Simulation summary

Cs4BiVCl12 [R-3m] by MACE-MPA-0 (machine-learned potential) => V/N 36.1 Å^3/atom
Hf3SnO8 [P4/mmm] by MACE-MPA-0 (machine-learned potential) => V/N 11.0 Å^3/atom